Computed values

We ran N12 on SrS2 (space group Immm) (fixed BaS2 cell) and found that its lowest optical-branch frequency at the BZ center (negative for an imaginary mode) is 81.05 cm⁻¹.
When SO2Cl2 (space group Fdd2) (pressurized to 4 GPa) is calculated with PET-OMat-S+D3(BJ) (machine-learned potential), the lowest optical-branch frequency at the BZ center (negative for an imaginary mode) is -68.31 cm⁻¹.
When K2O (space group Pnma) is calculated with r²SCAN, the lowest optical-branch frequency at the BZ center (negative for an imaginary mode) is 70.82 cm⁻¹, the lattice thermal conductivity (κxx + κyy + κzz)/3 at 300 K is 1.164 W/(m·K) and the average lattice thermal conductivity of the isotopically pure crystal at 300 K is 1.165 W/(m·K).
We ran r²SCAN on SrBiBS4 (space group C2/m) (-2.4% isotropic strain within the (100) plane) and found that its lowest optical-branch frequency at the BZ center (negative for an imaginary mode) is 22.80 cm⁻¹, its average electronic part of the relative permittivity is 6.336 and its direction-averaged n(0) is 2.517.
We ran HSE06 on AuLiCuPSe4 (space group I-4) (+1.5% uniaxial strain parallel to [001]) and found that its lowest optical-branch frequency at the BZ center (negative for an imaginary mode) is 10.82 cm⁻¹.
We ran PBEsol on La2CoSn (space group R3m) and found that its lowest optical-branch frequency at the BZ center (negative for an imaginary mode) is 80.65 cm⁻¹.
When CsCd4P2As (space group P4/mmm) is calculated with PBEsol, the lowest optical-branch frequency at the BZ center (negative for an imaginary mode) is 37.43 cm⁻¹.
We ran PET-OMAD-S (machine-learned potential) on In2HfZn3 (space group P4/mmm) and found that its lowest optical-branch frequency at the BZ center (negative for an imaginary mode) is 52.43 cm⁻¹.
When NiPtPd8Bi2 (space group C2/m) (pressurized to 6 GPa) is calculated with r²SCAN, the lowest optical-branch frequency at the BZ center (negative for an imaginary mode) is 73.63 cm⁻¹.
When AlAg2InO4 (space group P-3m1) is calculated with r²SCAN, the lowest optical-branch frequency at the BZ center (negative for an imaginary mode) is 30.99 cm⁻¹ and the κL,c(300 K) is 16.95 W/(m·K).
When CaFe2O4-type SrIn2O4 is calculated with r²SCAN, the lowest optical-branch frequency at the BZ center (negative for an imaginary mode) is 71.25 cm⁻¹, the average electronic part of the relative permittivity is 4.184 and the direction-averaged n(0) is 2.045.
When L10 VRh is calculated with PBEsol, the lowest optical-branch frequency at the BZ center (negative for an imaginary mode) is 179.7 cm⁻¹.
When Cu2SnBr6 (space group R-3) (at 8 GPa) is calculated with r²SCAN+D3(BJ), the lowest optical-branch frequency at the BZ center (negative for an imaginary mode) is 34.97 cm⁻¹.
When SrBiAsO6 (space group P312) (+1.2% isotropic strain within the (0001) plane) is calculated with r²SCAN, the lowest optical-branch frequency at the BZ center (negative for an imaginary mode) is 112.2 cm⁻¹.
When rhombohedral BiFeO3 is calculated with PBEsol, the lowest optical-branch frequency at the BZ center (negative for an imaginary mode) is 89.71 cm⁻¹.
We ran HSE06 on Al2Pd3Zn (space group P4/mmm) (on the lattice of Mg2Pd3Zn) and found that its lowest optical-branch frequency at the BZ center (negative for an imaginary mode) is 66.35 cm⁻¹.